At the PET-OMat-S (machine-learned potential) level, Ga2S4Sr (space group I422, #97) shows a bulk elastic modulus of 35 GPa.
According to r2SCANh, B2GaP3 (space group P3m1, #156) ((0001)-plane biaxial strain: +1.6%, cell clamped out of plane) has a theoretical direct gap E_g,dir of 1.980 eV, an elastic strain energy of 6.863 meV/atom and an average in-plane normal stress (+ tensile, − compressive) of 4.807 GPa.
According to DFT (PBEsol), AgPt2Cu (space group Pmmm) has a lowest q = 0 optical phonon frequency ν_opt (minus sign if imaginary) of 67.20 cm⁻¹.
At the MS-B86bl level, NiPd3Si8 (space group Pm-3m, #221) shows a V/N of 15.3 Å3/atom.
According to r2SCAN meta-GGA, Ag3TiF7 (space group Cm) (on the lattice of Ag3HfF7) (remark: without LO-TO splitting) has a maximum zone-center phonon frequency (no LO-TO splitting) of 544 cm⁻¹.
According to optPBE-vdW, Ba2SrNP (space group P4/mmm) has an elastic tensor component C44 of 29.07 GPa, a Poisson's ratio from the Hill-averaged bulk and shear moduli of 0.221, a polycrystalline longitudinal sound velocity of 4.285 km s⁻¹, a transverse acoustic velocity v_T in polycrystalline form of 2.565 km s⁻¹ and a Debye temperature Θ_D from the average sound velocity of 272.7 K.
At the DFT (PBEsol) level, LaSe2 (space group Immm, #71) (+0.75% equibiaxial strain in (010)) (remark: doubtful) shows an orientationally averaged electronic relative permittivity ε_r,∞ of 7.779 and an isotropically averaged refractive index n(λ → ∞) of 2.789.
At the WC level, HfGeO4 (space group C2/m) shows a theoretical energy gap of 3.59 eV.
At the DFT (PBEsol) level, CuFr5O2Po (space group P4/mmm, #123) (+0.5% uniaxial deformation along [110]) (remark: without LO-TO splitting) shows a maximum zone-center phonon frequency (no LO-TO splitting) of 601 cm⁻¹.
At the r2SCAN meta-GGA level, AgAl2AuS4 (space group I-4, #82) shows a V/N of 21.0 Å3/atom.
At the HSE06 hybrid DFT level, BaAuAs (space group P-6m2) shows an elastic tensor component C33 of 87.28 GPa, an elastic tensor component C44 of 25.13 GPa, a Poisson's ratio from the Hill-averaged bulk and shear moduli of 0.249, a polycrystalline longitudinal sound velocity of 3.503 km s⁻¹, a transverse acoustic velocity v_T in polycrystalline form of 2.024 km s⁻¹ and a Debye temperature Θ_D from the average sound velocity of 221.5 K.
According to PBEsol+DMFT, HfV3Ru4 (space group P4/mmm) has a largest persistent d-electron local moment in the paramagnet of 0.917 μ_B, a maximum equal-time d-shell moment of 2.053 μ_B and a quasiparticle mass renormalization of 1.475.